r²SCAN run on tetragonal InAlP2 [P-4m2, No. 115], interstitial chlorine finished: nearest-neighbour distance dNN of Cl (neighbour: P), charge +1 = 2.19 Å, nearest-neighbour distance dNN of Cl (neighbour: Al), charge 0 = 2.14 Å, nearest-neighbour distance dNN of Cl (neighbour: Al), charge -1 = 2.33 Å